Simulation summary

Crystal & Symmetry & System & Functional & Remark & Result \\
\hline
Mg3ZnAl & C2/m & (110) surface, 4.2 Å film & r2SCAN meta-GGA & - & work function Φ 3.4 eV \\
PdAgF$_{4}$ & C2/c, #15 & point defect S$_\text{F}$ (2-fold site), 1 in 16 & vdW-DF3-opt1 & doubtful: it includes the strain energy of another functional's geometry & substitution energy 0.8 eV \\
ZnSnF$_{6}$ & R-3, #148 & - & WC & - & theoretical bandgap 3.7 eV \\
Ti$_{2}$TaGe$_{6}$ & C222, #21 & point defect Ga$_\text{Ge}$ (next to 5 Ge, 1 Ta and 4 Ti), 1 in 24 & r2SCAN meta-GGA & - & lattice constant a 4.934 Å; b-axis lattice constant 8.522 Å; c-axis lattice parameter 6.781 Å; mean dopant-site bond length (CN = 10) 2.774 Å; per-atom volume change ΔV/V$_{0}$ 0.142 % \\